With PET-OMat-S (machine-learned potential), we obtain for orthorhombic Ta$_2$Nb$_2$CN$_2$ (Pmm2, orthorhombic) (m/n superlattice, m = 2, n = 2) an atomic volume of 12.3 Å^3/atom.
Calculations on trigonal YAl$_2$N$_3$ (P$\bar{3}$m1, trigonal) with GGA-PBEsol yield an atomic volume of 10.3 Å^3/atom.